formula & symmetry & system & theory & remark & substitution energy E$_{sub}$ [eV] \\
\hline
Ir$_5$Fe & No. 123 & Mn replacing Fe, 1-in-8 replacement & DFT-PBEsol & - & -0.5 \\
NbTa$_2$CrC$_4$ & No. 160 & Mn replacing Nb, 1-in-4 replacement & PET-OMat-S (machine-learned potential) & - & 1.9 \\
Y3IrPdAgIn3 & P3 & Sn substituting for In, 1 in 9 & DFT (LDA) & doubtful: it includes the strain energy of another functional's geometry & -0.3 \\
A15 IrTi$_3$ & - & W replacing Ti, 1-in-24 replacement & PET-OMat-S (machine-learned potential) & - & 0.3 \\
Au$_2$LaGe$_2$ & No. 139 & Ag replacing Au, 1-in-10 replacement & MACE-MPA-0 (machine-learned potential) & - & 0.2 \\
GaTi$_2$N & No. 194 & Al replacing Ga, 1-in-8 replacement & DFT-PBEsol & - & 0.2 \\
germanium diselenide & No. 122 & Bi replacing Se, 1-in-32 replacement & DFT-HSE06 & - & 1.3 \\
Ti2NiB2 & P4/mbm & Fe substituting for Ni, 1 in 8 & BEEF-vdW & doubtful: it includes the strain energy of another functional's geometry & -0.3 \\